Computed values

Pt2Ag intermetallic, slab model of the (11-20) surface, about 12 Å thick ({110} on the underlying cubic axes), with Au for the outermost Ag; r2SCAN meta-GGA; work function: 5.21 eV
half-Heusler TiPtGe, Ir_Ge, 1 in 8; r²SCAN+rVV10 (remark: doubtful); net spin moment of the cell: 1 μB; largest spin moment on one atom: 0.560 μB
tetragonal MgSc2Fe intermetallic in P4/mmm; MS1 (remark: doubtful); mean Fermi velocity: 3.183 10⁵ m/s
V11Mo in Immm, (001) surface, 12.6 Å film; HSE06 hybrid DFT; work function: 4.97 eV
triclinic In14Ga2GeP15 in P1; r2SCAN meta-GGA; lattice constant a: 8.227 Å; lattice constant b: 8.309 Å; lattice constant c: 13.80 Å
tetragonal barium iridium rhodium phosphide (BaIrRhP2) in I-4m2, neutral v_Ir, 25-atom cell, from the pure elements; r2SCAN meta-GGA; formation energy: 1.62 eV
orthorhombic Sr4PSe2 in Cmcm, Te_P, 1 in 6; r2SCAN meta-GGA; substitution energy: -0.56 eV
Zr2Ge in P4/nmm; HSE06 hybrid DFT (remark: doubtful: it includes the strain energy of another functional's geometry); formation energy: -0.74 eV per atom
tetragonal barium yttrium cobalt phosphide (BaYCo4P4) in P4/mmm, neutral N_i, 40-atom cell; HSE06 hybrid DFT; spin polarisation near the Fermi level: 4.45 %; net spin moment of the cell: 13.74 μB; largest spin moment on one atom: 1.010 μB
Hf2Rh2In in P4/mbm; PBEsol+DMFT; largest lasting moment of a d shell in the paramagnet: 0.022 μB; largest instantaneous moment of a d shell: 1.209 μB; mass enhancement of the quasiparticles: 1.036
B6N5P in Pmm2, neutral P vacancy, 48-atom cell, from the pure elements; r²SCAN+D3(BJ) (remark: doubtful: it includes the strain energy of another functional's geometry); formation energy: 1.02 eV
CaHfGeO5 in C2; r2SCAN meta-GGA; lattice constant a: 13.69 Å; lattice constant b: 9.104 Å; lattice constant c: 6.829 Å